First-principles data

Crystal & Case & Method & Remark & ΔE_rxn (separated reactants → separated products) [eV] \\
\hline
silicon dangling bond back-bonded to three nitrogen atoms near the interface of Si₃N₄ with the (1-100) surface of GaN & 5.0 Å into the amorphous Si3N4 from interface 2, total charge 0, reaction: Si• + H2 → Si-H + H & HSE & one path at one site in one model; the bonds that change differ from those named; an end point may not be fully relaxed; not checked against measurements & 0.78 \\